Crystal, Space group, Case, Theory, Remark, Result
BaPdZn2, Cmcm, "Pt substituting for Pd, 1 in 8", DFT (PBEsol), -, substitutional energy -0.35 eV
Nb3Al2C, No. 213, "(001) surface, slab thickness = 3.5 Å", MVS, doubtful, workfunction 3.90 eV
CoRuP2, No. 11, "(001) surface, slab thickness = 17.3 Å", DFT (r2SCAN), -, γ_surf 1.69 J/m²
Au5Ag4, No. 139, -, DFT (r2SCAN), -, D(E) averaged from about 0.2 eV below to about 0.2 eV above E_F 0.256 states/eV per atom
Sc2Pd2Ge, No. 15, "gold replacing palladium, sublattice concentration 1/12", hybrid DFT (HSE06), -, substitutional energy 0.61 eV
LaYAgCu, No. 99, -, BEEF-vdW, doubtful: it includes the strain energy of another functional's geometry, enthalpy of formation -0.25 eV per atom
BaCa, No. 129, "(001) surface, slab thickness = 9.0 Å", DFT (PBEsol), -, D(E) averaged from about 0.2 eV below to about 0.2 eV above E_F 1.746 states/eV per atom
BaPdNiZn, No. 160, -, DFT (PBEsol), -, elastic stiffness constant C13 22.70 GPa; elastic stiffness constant C33 93.25 GPa; elastic stiffness constant C44 11.54 GPa; VRH Poisson's ratio 0.311; polycrystalline longitudinal elastic wave velocity v_l 3.614 km s⁻¹; polycrystalline transverse sound velocity 1.893 km s⁻¹
Cs2TaClBr5, No. 107, -, DFT-LDA, -, D(E) averaged from about 0.4 eV below to about 0.4 eV above E_F 0.766 states/eV per atom
Zr3C2, No. 166, "(11-20) surface, slab thickness = 6.6 Å", DFT (r2SCAN), -, workfunction 3.02 eV
rhombohedral neodymium oxyfluoride, No. 166, -, HSEsol, -, theoretical VBM–CBM gap 4.82 eV
Pd2AgS3, No. 164, "neutral palladium vacancy defect (6-fold site), 36-atom supercell, referenced to the pure elements", hybrid DFT (HSE06), doubtful: it includes the strain energy of another functional's geometry, defect formation enthalpy ΔH_f 4.31 eV
Tl2CuAsO4, No. 4, "antimony replacing arsenic, sublattice concentration 1/4", hybrid DFT (HSE06), -, lattice parameter a 6.691 angstrom; unit-cell edge length b 5.480 angstrom; c-axis lattice parameter 9.087 angstrom; average distance from the dopant site to its 4 nearest neighbors 1.882 angstrom; change in average atomic volume 2.595 %
Pb5S2SeTe2, C2/m, "neutral Se-on-Pb antisite (next to 2 S, 1 Se and 3 Te), 30-atom cell, from the pure elements", DFT (r2SCAN), doubtful, defect formation enthalpy ΔH_f 2.06 eV
H4MnS2Cl2, No. 12, -, r²SCAN+D3(BJ), -, average volume per atom 16.4 A^3/atom
La3AuAg3, No. 44, "(100) surface, slab thickness = 9.3 Å", hybrid DFT (HSE06), -, workfunction 3.06 eV